| Crystal | Space group | System | Method | Result |
|---|---|---|---|---|
| face-centered cubic Pd | - | (001) biaxial strain, ε = +0.75% | GFN1-xTB (tight binding) | E(ε) − E(0) -0.071 meV/atom; half-trace of the in-plane stress tensor (compression negative) 0.164 GPa |
| VB | Cmcm | at the lattice parameters of MoB | DFT (PBEsol) | average nearest-neighbor distance ⟨d$_{NN}$⟩ 2.075 Å; V-site bond length averaged over the 7 nearest neighbours 2.344 Å |